Calculations on Ni_i in triclinic TeSe (P1) with r2SCAN+rVV10, against HSE06's band edges yield a donor transition level below the conduction band minimum of 0.77 eV and a distance of the deepest charge transition level from the closer band edge of 0.25 eV.
Calculations on Na_i in orthorhombic PrTeI (Pmmn) with r2SCAN+rVV10, against HSE06's band edges (remark: 4f levels left out) yield a donor transition level below the conduction band minimum of 0.07 eV and a distance of the deepest charge transition level from the closer band edge of 0.07 eV.
Calculations on C_S in olivine-type Er2ZnS4 with r2SCAN, against HSE06's band edges (remark: 4f levels left out) yield a donor transition level below the conduction band minimum of 2.49 eV and an acceptor ionisation energy (EA − EV) of 1.28 eV.
Calculations on interstitial Cu in ScGa3N4 (Cm) with a hydrogen-like model (on r2SCAN's band mass) (remark: a hydrogen-like estimate) yield a donor transition level below the conduction band minimum of 0.03 eV.
With a hydrogen-like model (on r2SCAN's band mass), we obtain for Na_i in rhombohedral ZnIn4P4S (R3m) (remark: a hydrogen-like estimate) a donor transition level below the conduction band minimum of 0.01 eV and a distance of the deepest charge transition level from the closer band edge of 0.01 eV.
Calculations on Ca_Ho in orthorhombic Ho2ZnS4 (Pnma) with r2SCAN, against HSE06's band edges (remark: 4f levels left out) yield a donor transition level below the conduction band minimum of 2.88 eV, a distance of the deepest charge transition level from the closer band edge of 0.45 eV and a dopant acceptor level above the VBM of 0.45 eV.
With a hydrogen-like model (on r2SCAN's band mass), we obtain for Ag_i in skutterudite CoAs3 (remark: a hydrogen-like estimate) a donor transition level below the conduction band minimum of 0.02 eV and a distance of the deepest charge transition level from the closer band edge of 0.02 eV.
Calculations on Li_i in FeSi-type RuSi (P2_13) with r2SCAN, against HSE06's band edges yield a donor transition level below the conduction band minimum of 0.09 eV and a distance of the deepest charge transition level from the closer band edge of 0.09 eV.
With r2SCAN, against HSE06's band edges, we obtain for Mn_i in monoclinic B4C (Cm) a donor transition level below the conduction band minimum of 1.97 eV, an acceptor ionisation energy (EA − EV) of 2.84 eV and a distance of the deepest charge transition level from the closer band edge of 1.83 eV.
With a hydrogen-like model (on r2SCAN's band mass), we obtain for Li_i in orthorhombic SrZn2O3 (Immm) (remark: a hydrogen-like estimate) a donor transition level below the conduction band minimum of 0.01 eV and a distance of the deepest charge transition level from the closer band edge of 0.01 eV.
Calculations on As_O in monoclinic Bi2(SeO3)2(SeO4) (C2/c) with r2SCAN, against HSE06's band edges yield a donor transition level below the conduction band minimum of 2.91 eV, an acceptor ionisation energy (EA − EV) of 2.76 eV, a distance of the deepest charge transition level from the closer band edge of 2.23 eV, a defect luminescence band maximum of 1.82 eV and a classical energy barrier to non-radiative capture at the defect of 0.88 eV.
Calculations on Ni on Cu's site in LaCuOS (P4/nmm) with r2SCAN, against HSE06's band edges yield a donor transition level below the conduction band minimum of 2.06 eV, a distance of the deepest charge transition level from the closer band edge of 1.43 eV and a dopant acceptor level above the VBM of 1.46 eV.
Calculations on interstitial Fe in gamma-Y2Si2O7 (P21/c) with r2SCAN, against HSE06's band edges yield a donor transition level below the conduction band minimum of 1.71 eV, an acceptor ionisation energy (EA − EV) of 5.67 eV and a distance of the deepest charge transition level from the closer band edge of 2.94 eV.
Calculations on Mg_i in monoclinic Cu2ZnGeTe3S (Cm) with r2SCAN+rVV10, against HSE06's band edges yield a donor transition level below the conduction band minimum of 0.10 eV and a distance of the deepest charge transition level from the closer band edge of 0.24 eV.
Calculations on Cl_i in rhombohedral BiSb3Te6 (R-3m) with r2SCAN+rVV10, against HSE06's band edges yield a donor transition level below the conduction band minimum of 0.42 eV, an acceptor ionisation energy (EA − EV) of 0.11 eV and a distance of the deepest charge transition level from the closer band edge of 0.11 eV.
With r2SCAN, against HSE06's band edges, we obtain for P_W in orthorhombic WMoO6 (Amm2) a donor transition level below the conduction band minimum of 1.39 eV, an acceptor ionisation energy (EA − EV) of 1.33 eV and a distance of the deepest charge transition level from the closer band edge of 1.33 eV.